Q: What does DFT (r2SCAN) give for Ti2SeO (space group P-62m) (remark: doubtful: the cell and its end members may not have kept one structure)?
A: The energy of mixing from TiO and TiSe in the P-6m2 structure is 478.5 meV/atom.